Calculated properties

Within HSE06 hybrid DFT, PdNiAuIn in Pmmm, orthorhombic (remark: doubtful) is found to have an average Fermi velocity of 6.784 10⁵ m/s. L12 Pt3Ag in Pm-3m, cubic was studied in rVV10, where its average Fermi velocity equals 3.961 10⁵ m/s. Within r2SCAN+rVV10, Hf2CuIr in Fm-3m, cubic (remark: doubtful) is found to have an average Fermi velocity of 4.124 10⁵ m/s. Within r2SCAN+SOC, LaInSiSn in Pmmm, orthorhombic (at the lattice parameters of LaInGaSn) (remark: doubtful) is found to have an average Fermi velocity of 7.268 10⁵ m/s. Within optB88-vdW, Sr2GaAl in R3m, rhombohedral (remark: doubtful) is found to have an average Fermi velocity of 3.111 10⁵ m/s. Cu3Cd in Pm-3m, cubic (at the lattice parameters of Au3Cd) was studied in WC (remark: doubtful), where its average Fermi velocity equals 10.16 10⁵ m/s. Within DFT (PBEsol), Mg2AuRh in P4/mmm (remark: doubtful) is found to have an average Fermi velocity of 6.138 10⁵ m/s. copper gallium diselenide in P3m1, trigonal (at the lattice parameters of CuInSe2) was studied in DFT (PBEsol) (remark: doubtful), where its average Fermi velocity equals 2.437 10⁵ m/s. AuCuAg in P3m1, trigonal was studied in r2SCAN-L (remark: doubtful), where its average Fermi velocity equals 10.72 10⁵ m/s. RbAs in Cmcm, orthorhombic was studied in DFT-LDA (remark: doubtful: the k-mesh, or the interpolation on it, may be too coarse), where its average Fermi velocity equals 4.627 10⁵ m/s. MoNi2Cu in P4/mmm (on the lattice of MoPt2Cu) was studied in MS-B86bl (remark: doubtful), where its average Fermi velocity equals 3.295 10⁵ m/s. Within DFT (PBEsol), ZnSn in C2/m, monoclinic (remark: doubtful) is found to have an average Fermi velocity of 13.31 10⁵ m/s. Within HSE03, Cu2AgZn in P4/mmm (remark: doubtful) is found to have an average Fermi velocity of 11.82 10⁵ m/s. Within HSE06 hybrid DFT, Ag3Si in Cmmm, orthorhombic (remark: doubtful) is found to have an average Fermi velocity of 10.99 10⁵ m/s. ZnSi in R-3m was studied in WC (remark: doubtful), where its average Fermi velocity equals 11.33 10⁵ m/s. Within r2SCAN meta-GGA, CrB-type zirconium monosilicide (+3% (010) biaxial strain) (remark: doubtful) is found to have an average Fermi velocity of 4.061 10⁵ m/s. Within r2SCAN meta-GGA, Mg3Ca in Pm-3m, cubic (at the lattice parameters of Mg3Y) (remark: doubtful) is found to have an average Fermi velocity of 7.859 10⁵ m/s. InBi in P4/nmm (+2.4% biaxial strain in the (001) plane) was studied in rev-vdW-DF2, where its average Fermi velocity equals 6.462 10⁵ m/s and its mean in-plane stress σ_∥ (positive = tensile) equals 1.148 GPa. Within HSE06 hybrid DFT, Sc2AgGa in Fm-3m is found to have an average Fermi velocity of 4.685 10⁵ m/s. Within SOGGA, Lu3Zr in Pm-3m, cubic (remark: doubtful) is found to have an average Fermi velocity of 2.672 10⁵ m/s. Within r2SCAN meta-GGA, MgScSi2 in P4/mmm (on the lattice of MgScGe2) (remark: doubtful) is found to have an average Fermi velocity of 6.373 10⁵ m/s. Within r2SCAN meta-GGA, TiRhPtAl in I-4m2, tetragonal is found to have an average Fermi velocity of 3.376 10⁵ m/s. Within r2SCAN meta-GGA, SrCaZnGa in F-43m, cubic (at the lattice parameters of SrCaMgGa) (remark: doubtful) is found to have an average Fermi velocity of 6.476 10⁵ m/s. WCu2Ni in Pmmm, orthorhombic was studied in HSEsol+SOC (remark: doubtful), where its average Fermi velocity equals 4.237 10⁵ m/s. MgWPt2 in P4/mmm, tetragonal was studied in DFT-LDA (remark: doubtful), where its average Fermi velocity equals 5.469 10⁵ m/s. Within r2SCAN meta-GGA, Au3Cd in Pm-3m (remark: doubtful) is found to have an average Fermi velocity of 11.96 10⁵ m/s. MgScZr in P3m1, trigonal was studied in DFT-LDA (remark: doubtful), where its average Fermi velocity equals 2.030 10⁵ m/s. Within vdW-DF-C09, hcp gold in P6_3/mmc, hexagonal (remark: doubtful) is found to have an average Fermi velocity of 13.44 10⁵ m/s. Sn2AsTe in R-3m was studied in WC (remark: doubtful), where its average Fermi velocity equals 7.044 10⁵ m/s. MgAu2Sn in P4/mmm, tetragonal was studied in HSE06 hybrid DFT (remark: doubtful), where its average Fermi velocity equals 11.28 10⁵ m/s. Within r2SCAN meta-GGA, NbW3 in Immm, orthorhombic (remark: doubtful) is found to have an average Fermi velocity of 7.983 10⁵ m/s. InGaTe2 in P4/mmm, tetragonal (under 3 GPa pressure) was studied in HSE06 hybrid DFT (remark: doubtful), where its average Fermi velocity equals 8.311 10⁵ m/s.